DFT results

rutile stannic oxide, vanadium interstitial migration, triply positive, unpaired electrons: 2 / RPA+ on HSE06's orbitals (remark: this method missed its lab check) / migration barrier along [0 0 1] 0.85 eV